Computed values

At the r2SCAN level, an O atom (neighbours Ga at 1.81 Å (which has 4 O), Zn at 1.90 Å (4 O), Zn at 1.90 Å (4 O); 3.13 Å from the defect) at an O vacancy (charge +2; the missing O was bonded to 2 Ga and 2 Zn; nearest metals Ga at 2.1 Å, Zn at 2.2 Å, Ga at 2.4 Å, Ga at 3.5 Å and Zn at 3.5 Å) in amorphous Ga-Zn oxide (Ga:Zn = 2:1) (remark: not checked against measurements; a learned potential made the glass; includes a lasting rearrangement of the glass; without the cell's charged background, about 0.2 eV higher per unit of positive charge; with the core hole its sign may differ) shows an initial-state O 1s core-level shift (CLS) from the mean O binding energy in the defect-free film of -0.50 eV and an O 1s binding energy shift in the initial-state approximation, relative to the same atom without the defect of -1.00 eV.

At the LAK ΔSCF on r²SCAN geometries level, a Ga atom (with a share of the trapped electrons; neighbours O at 1.86, 1.90 and 1.98 Å; nearest metal Ga at 2.48 Å; 3.52 Å from the defect) at interstitial H (charge -1; as a hydroxyl; nearest metals Ga at 2.4 Å, Ga at 2.5 Å, In at 2.6 Å, Ga at 3.0 Å and Ga at 3.1 Å) in amorphous In-Ga-O with In:Ga = 1:5 (remark: not checked against measurements; a learned potential made the glass; metals trap two of the electrons, and in HSE06 such forms are almost never as stable as charge +1; without the cell's charged background, about 0.2 eV higher per unit of positive charge) shows a Ga 2p core-level shift (CLS) from the mean Ga binding energy in the pristine film of -0.49 eV.

According to LC-ωPBE-D3(BJ)/SMD//B3LYP-D4, the acid-hydrolytic breaking of the Si-H bond of SiH₂(SiH₃)-H by H₃O⁺ in water, a cluster representing silicon (1 M etchant, +3 explicit H2O, direct reaction, no adduct formed) (remark: this method missed its lab check; probably too high, as the hydronium must stay beside the bond) has a Δ‡G at 25 °C (greatest increase from the reactants or any preceding local minimum) of 135.1 kJ/mol and a log10 of the per-bond transition state theory rate in s⁻¹ at 25 °C in 1 M etchant of -10.9.

According to r²SCAN with HSE06 band edges, Ag on In's site in InAlP2 (P-4m2) (remark: a further charge may be stable) has a maximum stable charge state of 0.00 e and a lowest value of q among the stable charge states of -2 e.

At the RPBE level, fcc Ir Σ7 (321)[-111] symmetrical tilt boundary containing Ag (one segregated atom for every 0.83 nm² of boundary) (remark: only its sign in r2SCAN was checked against measurements) shows a change in ideal work of separation per segregant atom, Rice-Wang thermodynamic model, segregant at its most favourable site on either fracture surface (negative if embrittling) of -1.90 eV.

According to harmonic transition-state theory on RPBE//rev-vdW-DF2, Al(CH₃)₂Cl₂* dissociation into Al(CH₃)Cl₂* and CH₃* on the Al/Ru-terminated RuAl(110) surface (remark: further bonds break past the saddle) has a log10 of the site-normalized backward rate constant in s⁻¹ at unit coverages, 300 °C of 7.0.

At the HSE06 ΔSCF on r²SCAN geometries level, Mo on In's site next to interstitial O in bixbyite In2O3 (Ia-3) (charge +1, on the In site with 6 O at 2.13 to 2.23 Å, atom: O with 1 Mo at 1.92 Å and 3 In at 2.27 to 2.38 Å, 1.9 Å from the defect) (remark: such values missed their lab check) shows an EB(O 1s) − EB(O 1s, perfect crystal) of 0.94 eV.

According to r²SCAN+rVV10, the reaction Si2H6(g) → SiH3* + SiH3* (dissociative adsorption; SiH3 goes to the Ga atom and SiH3 to the As atom) at a threefold atom at the trench's edge and the dimer atom that it bears (bare Ga and bare As) on clean GaAs(001)-β2(2×4) (2.55 nm² cell) has an interatomic distance of the newly created Si-Ga bond in the reaction product of 2.39 Å and an interatomic distance of the newly created Si-As bond in the reaction product of 2.35 Å.

According to r2SCAN, an H atom (of a hydroxyl; nearest O at 0.988 and 1.70 Å; its O has Zn at 2.04 Å (which has 4 O), Ga at 2.07 Å (5 O), Zn at 2.31 Å (4 O)) at interstitial H (charge -1; as a hydroxyl; nearest metals Zn at 2.4 Å, Ga at 2.6 Å, Zn at 2.6 Å, Ga at 2.7 Å and Zn at 2.8 Å) in a-InGaZnO (In:Ga:Zn = 1:1:4) (remark: such values missed their lab check, which had only other elements; a learned potential made the glass; the structure isn't a minimum in HSE06; it may ionize in a larger cell; metals trap two of the electrons, and in HSE06 such forms are almost never as stable as charge +1; includes a lasting rearrangement of the glass) has a ²H quadrupole coupling constant C_Q of 0.219 MHz and a quadrupolar asymmetry parameter ηQ of 0.05.

According to CCSD(T)//PBE0-D3(BJ), the gas-phase reaction CoF2 + SiH4 → CoHF + SiH3F (remark: not checked against measurements; the program warned about an electronic state; oxidative addition wasn't searched) has a single-step enthalpy of the transition state relative to separated reactants at 298 K of 16.8 kJ/mol.

At the RPBE//rev-vdW-DF2 level, the reaction MoO(PhEt)* → Mo(PhEt)* + O* on Mo(321) precovered with 13.2 O per nm² (1.67 nm² cell, PhEt: ethylbenzene) (remark: the layer has a lower arrangement that the search missed; the barrier may be too high, as the path starts above the reactants' lowest state; the clean surface was searched harder than the layer; it binds differently on the clean surface) shows a transition-state energy relative to that on the clean surface, both referenced to the gas phase of 1.99 eV.

At the r2SCAN level, a V_Si–H complex near the interface of Si₃N₄ on Si(001) (depth in Si = 3.8 Å, relative to interface 1) (remark: one site in one model; the defect moves or rebonds away from this site; includes a wider rearrangement of the stack; not checked against measurements) shows an Eb(H) at constant q = -2 (vs. free H atom, Eb > 0 means bound) of 2.25 eV.

According to r2SCAN, the (V_O–V_O) defect complex in alpha-quartz SiO₂ (P3₂21) (total spin moment of 0 μB in the +2 charge state and 1 μB in the +1 charge state) (remark: one charge is never the lowest (negative U); an unsure charge correction; other motions may carry the capture; the carrier changes its orbital on the way; such barriers missed their lab check, and real ones can be far lower) has an Eb (Marcus), electron capture, q = +2 of 0.78 eV.

At the r2SCAN level, an O atom (bonded to 3 Zn; 3.79 Å from the defect) at interstitial H (charge +1; as a hydroxyl; nearest metals Zn at 2.2 Å, Zn at 2.4 Å, Ga at 2.4 Å, In at 2.7 Å and Zn at 2.8 Å) in a-InGaZnO (In:Ga:Zn = 1:3:6) (remark: not checked against measurements; a learned potential made the glass; without the cell's charged background, about 0.2 eV higher per unit of positive charge; with the core hole its sign may differ) shows an initial-state O 1s core-level shift (CLS) from the mean O binding energy in the defect-free film of -0.52 eV and an O 1s binding energy shift in the initial-state approximation, relative to the same atom without the defect of 0.32 eV.

At the HSE06 on r²SCAN geometries level, an O atom (bonded to 1 Ga and 2 Zn; 3.19 Å from the defect) at an O vacancy (charge 0; the missing O was bonded to 1 Ga and 3 Zn; nearest metals Zn at 1.6 Å, Ga at 1.6 Å, Zn at 2.4 Å, Zn at 2.4 Å and Ga at 3.2 Å) in amorphous Ga-Zn-O with Ga:Zn = 1:5 (remark: such values missed their lab check; a learned potential made the glass) shows a C_Q(¹⁷O) of 4.27 MHz.

At the r2SCAN level, As substituting for Si at the Σ3 (112)[1-10] symmetric tilt grain boundary in diamond-cubic Si (charge state q = +1, one solute per 1.45 nm² of boundary) (remark: not checked against measurements; no finite-size charge correction) shows a ΔE_seg for the most stable segregation site, bulk Si substitutional reference (negative = attractive) of -0.18 eV.

At the rev-vdW-DF2 level, the band of the bend of CH bonded to two C and Ru (mixed with the C-C stretch of CH bonded to two C and Ru; the 3rd highest in wavenumber of 5 such; 3 modes per cell) at the reacting site after the step O-H* + Ru(EtCp)2 → O-Ru(EtCp)* + EtCpH on hydroxylated α-Al2O3(0001), with 15.3 bridging OH per nm² (1.4 nm² cell) (remark: such values missed their lab check in r2SCAN+rVV10; the product may have lower forms) shows an intensity-weighted mean harmonic frequency of 1003 1/cm.

According to TASK on r²SCAN geometries, GaN (space group P63mc) doped with 1.2×10²¹ cm⁻³ Sn (2.78% of the N sublattice) (periodic dopants in the neutral charge state, lattice vectors of the r2SCAN-relaxed undoped host, spin-orbit effects omitted) (remark: not checked against measurements) has a calculated mean energy of the second-lowest minority-spin impurity band in the gap above the valence band edge of 1.78 eV, a calculated second-lowest minority-spin in-gap impurity band bottom relative to the VBM of 1.49 eV, a calculated E_top − E_VBM of the second-lowest minority-spin impurity band in the gap of 2.35 eV, an occupation of the second minority-spin in-gap impurity band counted up from the lowest of 86 %, a Sn weight of the second-lowest minority-spin in-gap impurity band of 36 % and a fraction of the second-lowest minority-spin in-gap impurity band localized on the neighbors of Sn of 26 %.

At the r²SCAN on HSE06 geometries level, the (N_O–Nb_Hf) defect complex in m-HfO₂ (charge +1, spin 1/2, on the O site with 3 Hf at a mean 2.08 Å, about C1 symmetry, nucleus: Hf with 6 O at 2.02 to 2.25 Å and 1 N at 2.23 Å, 2.23 Å from the atom with the most spin) (remark: this charge is never the stable one) shows a spin density integrated over the atom's Voronoi cell of -0.007 electrons.

At the r2SCAN level, an O atom (bonded to 1 Ga and 3 Zn; to 1 Ga and 2 Zn without the defect; 3.69 Å from the defect) at an O vacancy (charge +2; the missing O was bonded to 1 Ga and 2 Zn; nearest metals Zn at 2.1 Å, Zn at 2.1 Å, Ga at 2.5 Å, Zn at 2.9 Å and Zn at 3.3 Å) in amorphous Ga-Zn-O with Ga:Zn = 1:2 (remark: such values missed their lab check; a learned potential made the glass; includes a lasting rearrangement of the glass) shows a C_Q(¹⁷O) of -3.08 MHz and a quadrupolar asymmetry parameter ηQ of 0.71.

At the binary-encounter-Bethe (BEB) theory on G0W0 levels//ωB97X-D3(BJ) level, gaseous SiMe2(NMe2)2 (name: bis(dimethylamino)dimethylsilane) (remark: this method missed its lab check) shows a maximum total electron-impact ionization cross section of 27.3 Å².

According to HSE06, Ca on Al's site in GaAl3P4 (P-43m) (an ordered alloy) (remark: not converged with the cell's size; not checked against measurements) has an emission linewidth at 300 K for electron capture by the 0 charge state of 0.31 eV.

At the ωB97X-D3(BJ) level, the transition state of the gas-phase oxidative addition Pt(CH3)2(cod) + PH3 → PtH(CH3)2(PH2)(cod) (singlet path; cod: 1,5-cyclooctadiene) shows a breaking P–H bond length of 1.67 Å, a Mayer bond order of the breaking P–H bond of 0.54, a forming Pt–P bond length of 2.49 Å, a BO_Mayer(Pt–P) of the forming bond of 0.53, a forming Pt–H bond length of 1.70 Å and a BO_Mayer(Pt–H) of the forming bond of 0.42.

At the r2SCAN level, an extra La atom in amorphous Zn2SiO4 (Fermi level at mid-gap) (remark: not checked against measurements; a learned potential made the glass) shows a charge state with the lowest formation energy of 3 e.

At the optB86b-vdW on r²SCAN geometries level, vacancy-mediated Zr diffusion in Pd₂Si (P-62m) (at a Pd lattice site with a paired Pd vacancy, rich limits bounded by the pure elements or by spontaneously forming vacancies, no competing compounds included) (remark: the same calculation in r2SCAN missed its lab check; the whole cell distorts, so it may depend on the cell's size; diffusion in real samples may be far faster) shows a Pd-rich activation energy for diffusion via equilibrium vacancies of 2.97 eV and a Si-rich activation energy for diffusion via equilibrium vacancies of 1.96 eV.

According to r²SCAN-D4/SMD//B3LYP-D4, the aqueous cleavage of the Si-N bond of Si(OH)3-NHSi(NH2)3 (a cluster model of silicon nitride) by HF2⁻ (3 further explicit waters, etchant at 1 mol/L, associative path) (remark: this method missed its lab check) has a ΔGRC relative to isolated reactants (T = 25 °C) of -15.8 kJ/mol, a ΔG‡(TS1) vs. separated reactants (Si–F formation, 25 °C) of 47.1 kJ/mol, a Gibbs free energy of the intermediate (adduct) relative to the separated reactants at 25 °C of -8.6 kJ/mol and a Gibbs energy ΔG of the post-reactive complex relative to the reactants at infinite separation (25 °C) of -42.9 kJ/mol.

At the HSE06 on r²SCAN geometries level, an In atom (bonded to 5 O; 3.45 Å from the defect) at an O vacancy (charge 0; the missing O was bonded to 2 In and 2 Ga; nearest metals In at 1.8 Å, Ga at 2.1 Å, Ga at 2.1 Å, In at 2.6 Å and Ga at 3.3 Å) in amorphous In-Ga oxide (In:Ga = 1:2) (remark: such values missed their lab check, which had only other elements; a learned potential made the glass) shows a C_Q(¹¹⁵In) of 242 MHz.

At the r²SCAN+rVV10 level, one NO molecule in organosilicate glass (SiCOH) with one methyl group to each Si (modelled as Si22C22O33H66) (at one cell's bottleneck, centred 1.91 Å from the nearest atom of the undisturbed glass, closest contact O to H 2.50 Å, at the transition state) (remark: the glass is a bond-switching model; the search can miss sites where the gas takes an electron or reacts; the top is approximate, as no saddle converged) shows a highest harmonic frequency of the guest (host atoms fixed) of 1990 1/cm, a 2nd highest harmonic vibrational wavenumber of the guest in the rigid glass of 160 1/cm, a 3rd highest harmonic vibrational wavenumber of the guest in the rigid glass of 140 1/cm, a 4th highest harmonic frequency of the guest (host atoms fixed) of 110 1/cm and a 5th highest harmonic frequency of the guest (host atoms fixed) of 70 1/cm.

According to rev-vdW-DF2, SiMe3(NMe2) adsorbed on Pt(111), with a quarter layer of O in fcc hollows (2×2) (adsorbed without dissociation, 0.94/nm²) has a closest bonding distance of adsorbate H to surface Pt of 1.83 Å.

According to HSE06 on r²SCAN geometries, an O atom (bonded to 3 Ga; 3.22 Å from the defect) at an O vacancy (charge +2; the missing O was bonded to 4 Ga; nearest metals Ga at 2.1 Å, Ga at 2.2 Å, Ga at 2.3 Å, Ga at 2.5 Å and Ga at 3.4 Å) in amorphous form of Ga₂O₃ (remark: such values missed their lab check; a learned potential made the glass) has a C_Q(¹⁷O) of 5.83 MHz.

According to r²SCAN molecular dynamics, one impact of a neutral 35 eV Ar atom on bare Si0.5Ge0.5(100), with buckled dimers (p(2×2)) (incident along the normal, aimed at a point 0.1 Å from the middle of the widest gap between the top atoms, on a line that passes 0.51 Å from Ge 2.9 Å below the top and 1.52 Å from Ge 4.3 Å below the top, slab at 0 K, depths below the host's highest atom, negative above it) (remark: one trajectory, not a mean) has an Ek(slab) after 33.8 fs of 6.15 eV, an Ek(slab) after 35.4 fs of 9.30 eV, an Ek(slab) after 64.6 fs of 16.10 eV, an Ek(slab) after 102.1 fs of 11.47 eV, an Ek(slab) after 123.3 fs of 6.50 eV and an Ek(slab) after 154.6 fs of 5.94 eV.

At the ωB97M-V/SMD//B3LYP-D4 with 12 explicit outer waters and a learned potential's vibrations level, the aqueous conversion of [CeF3(OH)(H2O)3]⁻ (capped octahedral, doublet) to [CeF3(OH)(H2O)2]⁻ (octahedral, doublet) (H₂O(l) used to balance the equation) (remark: not checked against measurements; unsure by about 10 kJ/mol) shows a standard-state Gibbs free energy change (25 °C) of 5.0 kJ/mol.